Simulation summary

[SiO2(C6H4NO2)(OH)]2− in water, distorted tetrahedral, singlet, ligand bound by 1 ring N; ligand, in any protonation state: picolinate by B3LYP-D4/C-PCM with no outer waters => bond length from Si to the ligand's ring N 1.947 Å, bond length from Si to oxo 1.578 Å, bond length from Si to hydroxide 1.681 Å